## RhCuAl2 in P4mm
PET-MAD-S 1.6 (machine-learned potential) results
volume: 13.6 Å³/atom